Calculated properties

With PET-OMAD-S (machine-learned potential), we obtain for CdAl4As4Te in R3m, rhombohedral (on the lattice of CdAl4P4Te) a frequency of the lowest Γ-point optical mode (negative values denote imaginary frequencies) of 15.29 cm-1.